Compound	Space group	Method	VIr–VCo mixing energy (P4/mmm endmembers as reference) [meV per atom]
V3Co2Ir	C2/m	RPA@r²SCAN	-14.79